DFT results

| Formula | Space group | Case | Method | Remark | Result |
|---|---|---|---|---|---|
| LaPtAuAl<sub>2</sub>(100) | P4/nmm | 4.4 Å film | GAM | - | work function 3.20 eV |
| Sc<sub>3</sub>Ru<sub>2</sub>Au | P4/mmm | neutral gold antisite on the ruthenium site (Au<sub>Ru</sub>), 24-atom cell, from the pure elements | HSE06 hybrid DFT | doubtful: it includes the strain energy of another functional's geometry | defect formation energy 0.16 eV |
| Ca3Cu2Al7 | C2/m | - | SG4 | - | density of states within about 0.4 eV of the Fermi level 0.386 states/eV per atom |
| K2AgVSe4 | Fddd | (100) surface, 7.3 Å film | r2SCAN meta-GGA | doubtful | net moment 0.10 μB/atom |
| Fe5Sn | P-3m1 | neutral Sn-on-Fe antisite (next to 12 Fe and 2 Sn), 36-atom cell, Sn-rich | DFT (PBEsol) | - | defect formation energy 1.23 eV |
| W<sub>2</sub>SeTe<sub>3</sub> | P2/m | - | HSE06 hybrid DFT | - | mean electron mass 0.45 m_e |
| Hf<sub>3</sub>Mn<sub>2</sub>Pd | P4/mmm | - | AM05 | - | theoretical band gap 0.00 eV |
| Hf<sub>3</sub>TiIr<sub>12</sub> | P4/mmm | neutral carbon interstitial defect (C<sub>i</sub>), 32-atom cell | r2SCAN meta-GGA | - | largest shift of a host atom 0.093 Å |
| BaYMn<sub>4</sub>P<sub>4</sub> | P4/mmm | neutral barium antisite on the yttrium site (Ba<sub>Y</sub>), 40-atom cell | DFT (PBEsol) | - | density of states within about 0.4 eV of the Fermi level 0.783 states/eV per atom; spin polarisation near the Fermi level -24.69 %; net spin moment of the cell 18.37 μB; largest spin moment on one atom 1.155 μB |
| fluorite-type PtSn<sub>2</sub> | - | zinc incorporated on the platinum sublattice (Zn<sub>Pt</sub>), 1 in 8 | HISS | doubtful | density of states within about 0.4 eV of the Fermi level 0.292 states/eV per atom |
| ilmenite-type CuVO3 | R-3 | Sr substituting for V, 1 in 8 | HSE06 hybrid DFT | - | theoretical gap between filled and empty levels 0.867 eV; net spin moment of the cell 3 μB; largest spin moment on one atom 0.721 μB |
| Ag<sub>4</sub>Au<sub>4</sub>Sn | Imm2 | - | HSE12s | - | theoretical band gap 0.00 eV |
| Mn<sub>2</sub>Ge(10-10) | P-62m | 5.6 Å film | r2SCAN meta-GGA | - | density of states within about 0.2 eV of the Fermi level 0.705 states/eV per atom; spin polarisation near the Fermi level -35.96 %; largest spin moment on one atom 3.950 μB |
| Pt<sub>3</sub>ZnPb<sub>2</sub> | Cmcm | - | HSE06 hybrid DFT | - | density of states within about 0.4 eV of the Fermi level 0.307 states/eV per atom |
| K<sub>3</sub>Ag<sub>3</sub>Sb<sub>2</sub> | R-3m | neutral vacant silver site (Vac<sub>Ag</sub>), 32-atom cell | r2SCAN meta-GGA | - | mean outward shift of the defect site's first shell of neighbours 0.121 Å; largest shift of a host atom 0.184 Å |
| Mg<sub>7</sub>In | P-6m2 | - | PET-OMAD-S (machine-learned potential) | - | energy of formation -0.04 eV/atom |
| silver(I) tricyanomethanide (AgC<sub>4</sub>N<sub>3</sub>) | Ima2 | copper incorporated on the silver sublattice (Cu<sub>Ag</sub>), 1 in 4 | rVV10 | - | theoretical widest gap near the Fermi level 2.640 eV; theoretical gap between filled and empty levels 2.640 eV |
| RaCoTeO6 | P312 | neutral Cu interstitial, 27-atom cell | r2SCAN meta-GGA | - | density of states within about 0.4 eV of the Fermi level 0.200 states/eV per atom; spin polarisation near the Fermi level -79.86 %; net spin moment of the cell 2.001 μB; largest spin moment on one atom 0.560 μB |
| CaRhF<sub>6</sub> | R-3 | sodium incorporated on the calcium sublattice (Na<sub>Ca</sub>), 1 in 4 | HSE06 hybrid DFT | - | theoretical widest gap near the Fermi level 1.909 eV; theoretical gap between filled and empty levels 0.000 eV; net spin moment of the cell 5 μB; largest spin moment on one atom 0.962 μB |
| YIr<sub>6</sub>Ge<sub>3</sub>Si | P-6m2 | - | DFT-LDA | - | density of states within about 0.4 eV of the Fermi level 0.373 states/eV per atom |
| V<sub>4</sub>InGaC<sub>2</sub>(11-20) | P-6m2 | 4.4 Å film | DFT (PBEsol) | doubtful | density of states within about 0.2 eV of the Fermi level 0.481 states/eV per atom |
| HfTiN<sub>2</sub>(001) | I4<sub>1</sub>/amd | 4.4 Å film | r2SCAN+rVV10 | - | work function 2.78 eV |
| Au<sub>13</sub>Cu<sub>3</sub> | Amm2 | - | r2SCAN+SOC | - | density of states within about 0.4 eV of the Fermi level 0.276 states/eV per atom |
| Y<sub>5</sub>NiSe<sub>4</sub>(110) | I4/m | 12.6 Å film | r2SCAN meta-GGA | - | density of states within about 0.2 eV of the Fermi level 0.722 states/eV per atom |